aqueous H2O2 oxidation of Si–H in Si(SiH3)F2-H with HF present, a cluster model of Si (3 further explicit waters, etchant at 1 mol/L, its parts already together, multistep oxidation) was studied in ωB97M-V/SMD//B3LYP-D4 (remark: this method missed its lab check), where its electronic energy of the reactant complex relative to the separated reactants equals -24.0 kJ/mol, its electronic energy of the first transition state relative to the separated reactants (Si-O forms and H transfer) equals -14.0 kJ/mol, its electronic energy of the intermediate relative to the separated reactants (adduct) equals -13.7 kJ/mol, its electronic energy of the second transition state relative to the separated reactants (H-O forms, Si-H breaks, O-O breaks and H transfer) equals 39.8 kJ/mol and its electronic energy of the product complex relative to the separated reactants equals -519.5 kJ/mol.

Within DD-PBE0 on HSE06 geometries, lutetium on the hafnium site next to titanium on the hafnium site in monoclinic HfO2 (charge +1, spin 1, about C1 symmetry, nucleus: Ti with 7 O at 1.82 to 2.22 Å, part of the defect, 2.08 Å from the atom with the most spin) (remark: transition-metal guests' couplings missed their lab check; the orbital term is left out, and may be large) is found to have an axial ⁴⁷Ti hyperfine coupling b (A∥ = a + 2b) of -0.12 MHz.

An O atom (bonded to 2 In and 1 Ga; 3.75 Å from the defect) at interstitial H (charge +1; as a hydroxyl; nearest metals Ga at 2.4 Å, In at 2.6 Å, Ga at 2.7 Å, In at 2.7 Å and Ga at 2.8 Å) in non-crystalline In-Ga oxide of metal composition In:Ga = 2:1 was studied in r²SCAN (remark: not checked against measurements; a learned potential made the glass; without the cell's charged background, about 0.2 eV higher per unit of positive charge; with the core hole its sign may differ), where its initial-state O 1s binding-energy shift (relative to its element's mean in the defect-free film) equals -0.18 eV and its initial-state O 1s binding-energy shift (relative to the same atom without the defect) equals 0.20 eV.

a shorted thin-film capacitor of wurtzite-structured ZnO(0001) with C-terminated TiC(111) as top and bottom electrodes (8 cation planes thick, rock-salt TiC strained to fit the film, abrupt single-domain model, planes counted from the interface that the polarization points away from) was studied in r2SCAN+rVV10 (remark: not checked against measurements; the electrode is strained by up to 5.7%; an electrode reconstructed), where its out-of-plane polar cation-anion offset in cation plane 7 equals 0.63 Å and its out-of-plane polar cation-anion offset in cation plane 8 equals 0.67 Å.

Within HISS, an interstitial fluorine atom in quartz (SiO2) (P3_221, No. 154) (net spin 1 μB at charge 0 and 0 μB at charge -1) (remark: such values missed their lab check) is found to have an emission width at 0 K (electron capture at charge 0) of 0.65 eV.

Platinum on the magnesium site in ordered Mg0.5Zn0.5O (Pmc2_1, No. 26) (an ordered alloy) was studied in r2SCAN with HSE06 band edges (remark: such peaks were too low in GaN), where its emission peak if radiative (hole capture at charge 0) equals 1.18 eV.

Cobalt on the zinc site in ZnTe (in its lowest form at each charge) was studied in DD-r2SCAN (remark: not checked against measurements), where its isotropic principal value of the elastic dipole (positive if it expands the crystal) (charge 0) equals -0.5 eV.

A Si atom (in Cl2Si; bonded to 2 Cl, and to Cl and Si of the surface) of reacted SiCl2 (turned into Cl3Si (with Cl from the slab, on Si)) on Si(100)-(2×1), with one Cl on each dimer atom (coverage 0.85 per nm²) was studied in PBEsol ΔSCF on r2SCAN+rVV10 geometries (remark: not checked against measurements; other products may be lower), where its core-level Si 2p3/2 binding-energy shift (relative to Si bonded to 2 Cl in gaseous SiCl2) equals -1.72 eV.

Within HSE06 on r2SCAN geometries, a Ga atom (with a share of the trapped electrons; neighbours O at 1.92, 1.93 and 1.99 Å; nearest metal Ga at 2.53 Å; 1.47 Å from the defect) at an O vacancy (charge 0; the missing O was bonded to 3 Ga; nearest metals Ga at 1.5 Å, Ga at 1.6 Å, Ga at 2.3 Å, Ga at 3.4 Å and Ga at 3.4 Å) in non-crystalline Ga-Zn oxide of metal composition Ga:Zn = 5:1 (remark: such values missed their lab check; a learned potential made the glass) is found to have a quadrupole coupling C_Q of ⁷¹Ga of 27.6 MHz and a field-gradient asymmetry η of 0.78.

gaseous SiH2(OEt)2 (name: diethoxysilane) was studied in G0W0@ωB97X-D3(BJ)//ωB97X-D3(BJ) (remark: not checked against measurements), where its binding energy of occupied level 15 (counted from the highest, with levels of like energy grouped) equals 20.8 eV, its binding energy of occupied level 16 (counted from the highest, with levels of like energy grouped) equals 24.3 eV and its binding energy of occupied level 17 (counted from the highest, with levels of like energy grouped) equals 31.2 eV.

Pca2₁ Hf0.5Zr0.5O2 with Al on 3.12% and P on 3.12% of the cation sites (stress-free, one quasi-random Hf15Zr15AlPO64 cell, single domain, axis 1 the long one and 3 along the polarization as counted from fluorite) was studied in r2SCAN+rVV10 (remark: not checked against measurements), where its piezoelectric constant e33 equals -1.44 C/m², its piezoelectric constant e31 equals -1.67 C/m², its piezoelectric constant e32 equals -1.50 C/m², its piezoelectric constant e15 equals -0.28 C/m² and its piezoelectric constant e24 equals 0.58 C/m².

Within r2SCAN with half a core hole, an O atom (neighbours Ga at 1.82 Å (which has 4 O), Ga at 1.88 Å (4 O), In at 2.23 Å (6 O); 1.76 Å from the defect) at an O vacancy (charge +2; the missing O was bonded to 1 In and 2 Ga; nearest metals Ga at 1.9 Å, Ga at 2.3 Å, In at 2.5 Å, In at 3.0 Å and Ga at 3.2 Å) in amorphous multicomponent oxide with In, Ga and Zn cations in a mole ratio of 2:3:1 (remark: such values missed their lab check; a learned potential made the glass) is found to have a shift of the onset of the O K-edge absorption (relative to the same atom without the defect) of 0.26 eV and a shift of the centroid of the O K-edge absorption (relative to the same atom without the defect) of -0.39 eV.

A random distribution of Nb on the Cu sublattice of Cu (Fm-3m, No. 225) (5.8 per 100 lattice sites) was studied in r2SCAN on PBEsol geometries, where its density of states at the Fermi level equals 0.39 states/(eV atom).

An O atom (bonded to 1 Ga and 3 Zn; 2.80 Å from the defect) at an O vacancy holding two H (charge +2; as one H on metal and a hydroxyl; the missing O was bonded to 1 Ga and 3 Zn; nearest metals Ga at 1.7 Å, Zn at 2.1 Å, Zn at 2.1 Å, Zn at 2.3 Å and Zn at 3.4 Å) in non-crystalline Ga-Zn oxide of metal composition Ga:Zn = 1:5 was studied in r²SCAN (remark: not checked against measurements; a learned potential made the glass; without the cell's charged background, about 0.2 eV higher per unit of positive charge; with the core hole its sign may differ), where its initial-state O 1s binding-energy shift (relative to its element's mean in the defect-free film) equals -0.18 eV and its initial-state O 1s binding-energy shift (relative to the same atom without the defect) equals 0.11 eV.

Within HSE06 on r2SCAN geometries, an In atom (bonded to 5 O at 2.10 to 2.18 Å) in amorphous In-Zn oxide (In:Zn = 2:1) (defect-free, quenched sample 4) (remark: such values missed their lab check, which had only other elements; a learned potential made the glass) is found to have a quadrupole coupling C_Q of ¹¹⁵In of -146 MHz.

N on C's site with added H near the interface of nitrided SiO2 on the polar faces of 4H-SiC (6.4 Å into the 4H-SiC from interface 1, the Si face, (0001), of 4H-SiC against nitrided SiO2) was studied in HISS (remark: one site in one model; a metastable level in HSE06; the passivant doesn't stay bonded at the defect; the same calculation in HSE06 missed its lab check), where its transition level above valence band of 4H-SiC (+1/0) equals 0.70 eV.